{"formula": "carborundum (SiC)", "sg": "P63mc", "case": "vanadium on the silicon sublattice at the Si core of a basal 90° Shockley partial, 4H polytype, Burgers vector 1/3⟨1-100⟩, line along ⟨11-20⟩, glide plane (0001), core structure: glide set, with the double-period reconstruction, one defect per 12.3 Å of line", "xc": "HSE06 on r2SCAN geometries", "remark": "the same calculation in r2SCAN missed its lab check in Si", "binding energy to the dislocation in charge state 0 (positive = attractive) [eV]": 0.86, "binding energy to the dislocation in charge state +1 (positive = attractive) [eV]": 0.42, "binding energy to the dislocation in charge state -1 (positive = attractive) [eV]": 1.08}
{"formula": "wolfram (W)", "sg": "Im-3m", "case": "substitutional Al (W site) at the 1/2⟨111⟩ dislocation of edge character, Burgers vector b = 1/2⟨111⟩, ξ = ⟨112⟩, glide on (110), linear defect density of 1 per 7.7 Å", "xc": "RPBE on PBEsol geometries", "remark": "the same calculation in r2SCAN missed its lab check", "E_b to the dislocation, positive if attractive [eV]": 0.71}
{"formula": "copper (Cu)", "sg": "Fm-3m", "case": "Cu-site Sb impurity at the 60° dislocation (b = 1/2⟨110⟩), Burgers vector b = 1/2⟨110⟩, ξ = ⟨110⟩, glide on (111), linear defect density of 1 per 7.6 Å", "xc": "PBEsol", "remark": "the same calculation in r2SCAN missed its lab check", "E_b to the dislocation, positive if attractive [eV]": 0.49}
{"formula": "niobium metal (Nb)", "sg": "Im-3m", "case": "substitutional Mn (Nb site) at the 1/2⟨111⟩ dislocation of edge character, Burgers vector b = 1/2⟨111⟩, ξ = ⟨112⟩, glide on (110), linear defect density of 1 per 8.0 Å", "xc": "r2SCAN on PBEsol geometries", "remark": "this method missed its lab check in other metals", "E_b to the dislocation, positive if attractive [eV]": 0.54}
{"formula": "Mo", "sg": "Im-3m", "case": "Ru on Mo's site at the 1/2⟨111⟩ 71° mixed dislocation, Burgers vector 1/2⟨111⟩, line along ⟨111⟩, glide plane (110), one defect per 8.1 Å of line", "xc": "RPBE on PBEsol geometries", "remark": "the same calculation in r2SCAN missed its lab check in other metals", "E_b to the dislocation, positive if attractive [eV]": 0.71}
{"formula": "cobalt metal (Co)", "sg": "P63/mmc", "case": "Sn_Co at the prismatic ⟨a⟩ edge dislocation, slip vector 1/3⟨11-20⟩, slip plane (1-100), dislocation line parallel to [0001], linear defect density 1 per 8.2 Å", "xc": "RPBE", "remark": "the same calculation in r2SCAN missed its lab check in other metals", "E_b to the dislocation, positive if attractive [eV]": 1.14}
{"formula": "aluminium (Al)", "sg": "Fm-3m", "case": "He interstitial at the 60° 1/2⟨110⟩ dislocation, Burgers vector b = 1/2⟨110⟩, ξ = ⟨110⟩, glide on (111), linear defect density of 1 per 8.5 Å", "xc": "r2SCAN on PBEsol geometries", "remark": "this method missed its lab check", "E_b to the dislocation, positive if attractive [eV]": 1.36}
{"formula": "iridium (Ir)", "sg": "Fm-3m", "case": "substitutional Sn (Ir site) at the 1/2⟨110⟩ dislocation of edge character, Burgers vector b = 1/2⟨110⟩, ξ = ⟨112⟩, glide on (111), linear defect density of 1 per 9.4 Å", "xc": "PBEsol", "remark": "the same calculation in r2SCAN missed its lab check in other metals", "E_b to the dislocation, positive if attractive [eV]": 1.35}
{"formula": "Au", "sg": "Fm-3m", "case": "Mn on Au's site at the 1/2⟨110⟩ 60° dislocation, Burgers vector 1/2⟨110⟩, line along ⟨110⟩, glide plane (111), one defect per 8.7 Å of line", "xc": "PBEsol", "remark": "the same calculation in r2SCAN missed its lab check in other metals; only the best place tried, as it's hardly bound or is repelled", "E_b to the dislocation, positive if attractive [eV]": 0.02}
{"formula": "GaN", "sg": "P63mc", "case": "Mg on Ga's site at the threading screw (c-type) dislocation, Burgers vector [0001], line along [0001], lowest core structure found, one defect per 10.4 Å of line", "xc": "HSE06 on r2SCAN geometries", "remark": "the same calculation in r2SCAN missed its lab check in Si", "defect–dislocation binding energy at E_F = E_V + 1.36 eV, positive for attraction [eV]": 1.11, "defect–dislocation binding energy at E_F = E_V + 3.07 eV, positive for attraction [eV]": 0.73}
{"formula": "elemental silicon (Si)", "sg": "Fd-3m", "case": "interstitial magnesium atom at a 90° Shockley partial dislocation, Burgers vector 1/6⟨112⟩, line along ⟨110⟩, glide plane (111), core structure: glide set, with the double-period reconstruction, one defect per 15.4 Å of line", "xc": "HSE06 on r2SCAN geometries", "remark": "the same calculation in r2SCAN missed its lab check", "defect–dislocation interaction energy at E_F = E_g/2 above the VBM, attraction counted as positive, charge +1 at the core and +2 in bulk [eV]": 0.77, "binding energy to the dislocation in charge state +2 (positive = attractive) [eV]": 0.71, "binding energy to the dislocation in charge state +1 (positive = attractive) [eV]": 1.11}
{"formula": "gallium(III) arsenide (GaAs)", "sg": "F-43m", "case": "S_As substitutional defect at a 30° Shockley partial with Ga core, Burgers vector 1/6⟨112⟩, line along ⟨110⟩, glide plane (111), core structure: glide set, with its core atoms paired along the line, one defect per 16.0 Å of line", "xc": "dielectric-dependent r2SCAN hybrid on r2SCAN geometries", "remark": "the same calculation in r2SCAN missed its lab check in Si; includes the potential of a charged line, which depends on the cell", "binding energy to the dislocation in charge state +1 (positive = attractive) [eV]": 0.46}
{"formula": "metallic rhodium (Rh)", "sg": "Fm-3m", "case": "substitutional Zn (Rh site) at the 1/2⟨110⟩ dislocation of edge character, Burgers vector b = 1/2⟨110⟩, ξ = ⟨112⟩, glide on (111), linear defect density of 1 per 9.3 Å", "xc": "RPBE on PBEsol geometries", "remark": "the same calculation in r2SCAN missed its lab check in other metals", "E_b to the dislocation, positive if attractive [eV]": 0.24}
{"formula": "germanium (Ge)", "sg": "Fd-3m", "case": "substitutional Sn on the Ge site at a perfect screw dislocation, Burgers vector 1/2⟨110⟩, line along ⟨110⟩, core structure: glide set, reconstructed with a double period, one defect per 16.1 Å of line", "xc": "r²SCAN", "remark": "this method missed its lab check in Si; the clean dislocation would itself be charged", "binding energy to the dislocation in charge state 0 (positive = attractive) [eV]": 0.21}
{"formula": "ruthenium metal (Ru)", "sg": "P63/mmc", "case": "Si_Ru at the prismatic ⟨a⟩ edge dislocation, slip vector 1/3⟨11-20⟩, slip plane (1-100), dislocation line parallel to [0001], linear defect density 1 per 8.5 Å", "xc": "RPBE on PBEsol geometries", "remark": "the same calculation in r2SCAN missed its lab check in other metals", "E_b to the dislocation, positive if attractive [eV]": 1.42}